Compound & Symmetry & Case & Theory & Remark & Surface energy [J/m²] \\
\hline
CaMgTe2 & I-42d & (103) surface & r²SCAN+rVV10 & perhaps lowered by a distortion & 0.44 \\